Q: What does CCSD(T)//ωB97X-D3(BJ) give for the gas-phase dissociative ionization e⁻ + TaF3(OH) → TaF2(OH) + F⁺ + 2 e⁻ (remark: not checked against measurements)?
A: The 0 K thermochemical threshold energy is 22.97 eV.

Task: estimate the PBE0-D3(BJ)//ωB97X-D3(BJ) result for the reaction CF3OCHF2(g) + e⁻ → CHF2O(g) + CF3⁺(g) + 2e⁻ (parent molecule: difluoromethyl trifluoromethyl ether).
Answer: 0 K thermochemical threshold energy 13.30 eV

Q: What does ωB97M-V//ωB97X-D3(BJ) give for SH⁻ formation from gaseous Nb(SH)3 by electron-induced ion-pair dissociation, leaving Nb(SH)2⁺ (remark: not checked against measurements; the neutral has a lower form)?
A: The 0 K thermochemical threshold energy is 8.60 eV.

Q: What does PBE0-D3(BJ)//ωB97X-D3(BJ) give for dissociative electron capture by gaseous C2HCl3 to form the CCl2⁻ anion and neutral CHCl (parent molecule: trichloroethylene) (remark: not checked against measurements; a ground state's spin is unsure)?
A: The 0 K thermochemical threshold energy is 4.33 eV.